Computed values

Calculations on the B_Al–Ge_Al complex in aluminum nitride (AlN) (defect charge 0, electron spin 1/2, point symmetry ~C1) with PBEsol on HSE06 geometries (remark: this charge is never the stable one) yield a net spin on all the Al atoms of 0.17 electrons, a net spin on all the B atoms of 0.02 electrons, a net spin on all the Ge atoms of 0.26 electrons and a net spin on all the N atoms of 0.55 electrons.
With r²SCAN on HSE06 geometries, we obtain for the Zn_Al–Zr_Al complex in α-alumina [R-3c] (defect charge -1, electron spin 1/2, point symmetry ~C1) a net spin on all the Al atoms of 0.03 electrons, a net spin on all the O atoms of 0.26 electrons, a net spin on all the Zn atoms of 0.01 electrons and a net spin on all the Zr atoms of 0.70 electrons.